[RPBE ΔSCF on r2SCAN+rVV10 geometries] Mo(110), with half a layer of O in threefold hollows (2×1), F atom (bonded to 2 Mo of the surface; one of 2 alike) of reacted SF6 (split into F3S (on O) and 3 × F (on Mo)), coverage 0.89 per nm² (remark: its lab check passed, but had no case like this; other products may be lower): binding energy of the F 1s photoemission line (zero at the Fermi level, calibrated using one measured line) = 683.97 eV
[PBEsol ΔSCF on HSE06 geometries] SiO2 on Si(001) (model 3), added F atom (bonded to 1 Si at 1.61 Å; 0.5 Å into the amorphous SiO2 from the interface) at a Si dangling bond (backed by three Si, a model of the Pb1 centre) with added F (charge 0; 0.2 Å into the Si from the interface) in a stack (remark: atoms' shifts narrowly missed their lab check; one small model of the interface): F 1s core-level binding energy referenced to the Si VBM, calibrated against one measured line = 685.26 eV